DFT results

compound  symmetry  functional  remark  energy of formation [eV per atom]
Ba₈La  I4/mmm, tetragonal  HSE06  doubtful: it includes the strain energy of another functional's geometry  0.10
MoCo₂Ni  I-4m2, tetragonal  r2SCAN  -  0.07